Calculated properties

formula; space group; system; theory; D(E) averaged from about 0.2 eV below to about 0.2 eV above EF [states/eV per atom]
La2Ag2Al; Immm; at the lattice parameters of Ca2Ag2Al; GGA-PBEsol; 1.018